Computed values

When a complex of interstitial Li and Ti at the Hf position in monoclinic hafnium dioxide (P2₁/c) (charge -1, spin 1, about C1 symmetry, nucleus: O with 2 Hf at 2.00 to 2.08 Å, 1 Li at 2.07 Å and 1 Ti at 2.19 Å, 2.19 Å from the atom with the most spin) is calculated with r2SCAN on HSE06 geometries, the ¹⁷O nuclear quadrupole coupling e²Qq/h is -0.72 MHz and the Voronoi spin population of the atom is 0.032 electrons.

When N-doped tetragonal (P42/nmc) Hf₀.₅Zr₀.₅O₂ with N on 3.12% of anion sites and charge-compensating O vacancies on 1.56% of O sites (clamped to the polar phase's (111) plane at +2% biaxial strain, in its own lowest orientation, one quasi-random Hf16Zr16O61N2 cell) is calculated with HSE06 on r2SCAN+rVV10 geometries (remark: not checked against measurements; the tetragonal cell is distorted, and is tetragonal only on average), the calculated E_gap (counting any defect levels) is 5.20 eV.

When Se on the N site of a two-Si-coordinated N dangling bond near the interface of Si₃N₄ on the polar surfaces of GaN (2.5 Å into the amorphous Si3N4 from interface 2, the N face, (000-1), of GaN against Si3N4) is calculated with HSE06 (remark: one site in one model), the net spin moment of the cell at charge +2 is 0.00 Bohr magnetons, the shortest bond length of the Se atom, to N, charge state +2 is 1.955 Å and the IAO charge of the Se atom, charge state +2 is 0.14 e.

We ran PBEsol on HSE06 geometries on a complex of Ga at the Si position and B at the Si position in 4H-carborundum (P6₃mc) (4H polytype, charge -1, spin 1/2, on the hexagonal site of Si and the hexagonal site of Si, about C1 symmetry, nucleus: C with 1 B at 1.82 Å and 3 Si at 1.88 to 1.89 Å, 2.72 Å from the atom with the most spin) and found that its ¹³C isotropic hyperfine parameter a_iso is 31.9 MHz, its dipolar ¹³C hyperfine coupling constant T (A∥ = a_iso + 2T) is 10.0 MHz and its Voronoi spin population of the atom is 0.099 electrons.

We ran r2SCAN+rVV10 on cubic zinc-blende AlN with 25% of the cations substituted by Sr and 25% by Ge (stress-free, one quasi-random Al24Sr12Ge12N48 cell) and found that its average Bader charge per Al atom is 2.47 e, its average Bader charge per Ge atom is 1.96 e, its average Bader charge per Sr atom is 1.43 e and its average Bader charge per N atom is -2.08 e.

When a gain peak (mostly the C-H stretch of CH3 bonded to N) in the infrared difference spectrum (after less before, reacting groups only, field normal to the surface, 20 cm-1 line width) of the step Hf(NMe2)4 → Hf(NMe2)3* + NMe2* on bare Ir(111) surface (1.0 nm² cell) is calculated with r2SCAN+rVV10 (remark: not checked against measurements; the product may have lower forms), the IR intensity gained per cell (single-line equivalent at equal height) is 75 km/mol.

When an O atom (bonded to 2 Ga and 1 Zn; to 2 Ga without the defect; 3.13 Å from the defect) at interstitial H (charge -1; as H on metal; nearest metals Zn at 1.7 Å, Ga at 1.7 Å, Ga at 3.2 Å, Ga at 3.3 Å and Ga at 3.4 Å) in amorphous Ga-Zn-O with Ga:Zn = 2:1 is calculated with r2SCAN (remark: such values missed their lab check; a learned potential made the glass; usually not the lowest form at this charge; includes a lasting rearrangement of the glass), the ¹⁷O quadrupole coupling constant (C_Q) is 5.26 MHz and the EFG tensor asymmetry is 0.23.

When the aqueous cleavage of the Si-O bond of Si(OH)F2-OSiH3 (a cluster model of SiO2) by water (2 further explicit waters, in pure water, associative path) is calculated with ωB97M-V/C-PCM//B3LYP-D4 (remark: this method missed its lab check; the change with temperature is unreliable), the log10 of the Eyring rate constant per bond (s⁻¹) in pure water at 80 °C is 3.3 and the log10 of the Eyring rate constant per bond (s⁻¹) in pure water at 160 °C is 3.6.

When vacancy-trapped chlorine in cubic niobium metal (Im3̄m) (vacancies in equilibrium, under 1 bar of Cl2, if no compound forms) is calculated with PBEsol on rescaled r2SCAN geometries (remark: not checked against measurements), the log10 of the equilibrium concentration of dissolved Cl in atoms per host atom at 100 °C is -15.9, the log10 of the equilibrium concentration of dissolved Cl in atoms per host atom at 400 °C is -10.3 and the log10 of the equilibrium concentration of dissolved Cl in atoms per host atom at 800 °C is -7.7.

We ran harmonic transition-state theory on optB88-vdW//rev-vdW-DF2 on the reaction CoH(PF3)4* → Co(PF3)4* + H* on Si-terminated CoSi2(111) precovered with 16.1 Si per nm² (1.49 nm² cell) (remark: the same calculation in rev-vdW-DF2 missed its lab check on clean surfaces' barriers; no saddle, and the path may rise further; may be too fast, as any rise to the separated fragments isn't counted) and found that its log₁₀ of the forward rate constant k_f (s⁻¹) at 200 °C is 11.4, its log₁₀ of the forward rate constant k_f (s⁻¹) at 300 °C is 11.7, its log₁₀ of the forward rate constant k_f (s⁻¹) at 400 °C is 12.0 and its log10 γ at 300 °C, γ = reaction probability per gas-surface collision is -0.3.

We ran r2SCAN on an O vacancy with added 2 H near the interface of amorphous HfO2 on amorphous SiO2 (5.5 Å into the amorphous SiO2 from interface 1) (remark: one site in one model; the passivant doesn't stay bonded at the defect; its depth differs with its charge; not checked against measurements) and found that its E_B (bound if positive) relative to 2 separate interstitial H atoms at 4.0 Å in a-SiO₂, for E_F = E_VBM(a-HfO₂) is -0.26 eV.

When a S antisite on the Zn site in sphalerite (zinc(II) sulfide) (charge +2, Cs symmetry, local vibrational mode: the highest of 3 found about its light atoms, mainly a stretch of S-S) is calculated with r2SCAN (remark: the structure may be metastable in r2SCAN; the ground state's spin is unsure; the defect has a further local mode, which wasn't calculated), the fraction of the mode's kinetic energy on one S atom 1.98 Å from the defect S atom is 0.49, the fraction of the mode's kinetic energy localized on the defect's S atom is 0.49 and the angular deviation from ⟨100⟩ of the motion of the sulfur atom in the defect is 6 deg.

When the reaction O-SiHCl2* + H2O2 → O-SiCl2(OH)* + H2O (oxidant's insertion; following O-H* + SiHCl3 → O-SiHCl2* + HCl; the grafted Si is bonded to one O of the surface) on α-cristobalite SiO₂(101) with a single-silanol density of 4.9 nm⁻² (1.63 nm² cell) is calculated with HSE06-D3(BJ)//r2SCAN+rVV10 with a ωB97M-V cluster correction (remark: not checked against measurements; a lower path may exist), the overall barrier height including desorption, max(E_j − E_i) over all states i and later states j is 1.18 eV.

When a surface O atom (bonded to 3 Zr, and to Hf of the adsorbate; 1.1 Å below the adsorbate-free surface's top heavy atom; one of 2 alike) beside the adsorbed product of the step O-H* + O-Hf(NMe2)3* → (O)2Hf(NMe2)2* + HNMe2 (earlier: Hf(NMe2)4 binds at O-H and loses NMe2 as HNMe2) on OH-terminated m-ZrO₂(1̄11) (4.5 bridging OH nm⁻²) (coverage 0.75 per nm²) is calculated with PBEsol ΔSCF on r2SCAN+rVV10 geometries (remark: its lab check passed, but had no case like this; the product may have lower forms), the E_B(O 1s) (adsorbate-free surface E_vac = 0, calibrated to one experimental line) is 534.45 eV and the O 1s CLS relative to the substrate component is -0.38 eV.

We ran optB88-vdW//rev-vdW-DF2 on Ru(CH₂CHCHCH₂)(CO)₃(a) → Ru(CH₂CHCHCH)(CO)₃(a) + H(a) on the Ru(0001) surface with a preadsorbed oxygen density of 10.1 atoms/nm² (1.59 nm² cell) (remark: the same calculation in rev-vdW-DF2 missed its lab check on clean surfaces' barriers; a ligand is bound by another atom than usual) and found that its energy barrier for the surface reaction from the adsorbed initial state is 1.13 eV.

We ran r2SCAN with semicore states on an In atom (bonded to 5 O at 2.04 to 2.12 Å) in amorphous In-Ga-Zn oxide (In:Ga:Zn = 2:1:2) (defect-free, quenched sample 6) (remark: such values missed their lab check, which had only other elements; a learned potential made the glass) and found that its quadrupole coupling constant C_Q of ¹¹⁵In is 250 MHz.

We ran r2SCAN on an O atom (bonded to 2 In and 2 Zn; 2.86 Å from the defect) at an O vacancy holding two H (charge +2; as one H on metal and a hydroxyl; the missing O was bonded to 3 In and 1 Zn; nearest metals Zn at 1.8 Å, In at 2.2 Å, In at 2.3 Å, In at 2.8 Å and In at 3.0 Å) in amorphous In-Zn-O with In:Zn = 1:1 (remark: not checked against measurements; a learned potential made the glass; without the cell's charged background, about 0.2 eV higher per unit of positive charge; with the core hole its sign may differ) and found that its O 1s XPS binding energy shift (initial-state approximation) referenced to the mean of all O sites in the defect-free film is 0.40 eV and its initial-state oxygen 1s core-electron binding energy minus that of the same atom without the defect is 0.20 eV.

We ran r2SCAN+rVV10 on S-site Sb in free-standing 1T-ZrS₂ single layer (remark: such values missed their lab check) and found that its double donor level (+/2+) above E_v is 0.60 eV, its double donor level (+/2+) below E_c is 0.93 eV, its absolute (+2/+1) transition level (vacuum level = 0) is -6.20 eV, its donor level (0/+) above E_v is 0.89 eV, its donor level (0/+) below E_c is 0.64 eV and its absolute (+1/0) transition level (vacuum level = 0) is -5.91 eV.

When gaseous YCl2(NMe2) (name: dichloro(dimethylamido)yttrium) is calculated with ωB97M-V without VV10//ωB97X-D3(BJ), the μ_tot is 2.85 D.

When interstitial H in amorphous In-Ga-Zn-O with an In:Ga:Zn atomic ratio of 1:1:2 (162-atom sample no. 3, Fermi level at the conduction band minimum, against ½H2) is calculated with HSE06 (relaxed in HSE06) (remark: a learned potential made the glass; the activation energy is too high, to judge by measurements), the ΔE_f(min) + ΔE_m(long-range) for charge state +1 is 0.13 eV.

When the reaction Se-Se + HBr → Se-Br + H-Se of one molecule with one Se-Se bond in amorphous GeSe2 (at one 2.34 Å bond picked for a low transition state and for a low product, with the attacked Se bonded to 1 Se and 1 Ge, and the leaving Se to 1 Se and 1 Ge at an angle of 101° to the bond) is calculated with PBE0-D3(BJ) on r2SCAN+rVV10 geometries (remark: a learned potential made the glass; the highest of 2 saddles), the calculated E_g (Γ point, TS) is 2.59 eV.

We ran r2SCAN on the recoil ejection of O from the surface of bare anatase TiO2(001) (kick along the outward normal to the O atom, which has 3 O-Ti bonds to the surface and lies 0.92 Å below the highest atom, 1.28 nm² cell at 0 K) and found that its average O-Ti bond length to the surface before the kick is 1.95 Å, its Bader effective charge of the struck oxygen atom before momentum transfer is -1.15 e and its avg. Bader charge (bonded Ti neighbors, pre-kick) is 2.24 e.

We ran LC-ωPBE-D3(BJ)/SMD//B3LYP-D4 on the reaction H₂O + Sn(OH)₃(OSiF₃) → SiF₃(OH) + Sn(OH)₄ in aqueous solution (undissociated molecules at 1 mol/L in pure water, no explicit solvent) (remark: checked against only a few measurements) and found that its reaction free energy at 25 °C is 3.6 kJ mol⁻¹.

We ran LDA on Ba,W-codoped polar orthorhombic Hf₀.₅Zr₀.₅O₂ (Pca2₁) with 3.12% Ba and 3.12% W on the cation sites (stress-free, one quasi-random Hf15Zr15BaWO64 cell) (remark: not checked against measurements) and found that its lattice constant a is 5.216 Å, its lattice constant b is 5.023 Å and its c lattice parameter is 5.040 Å.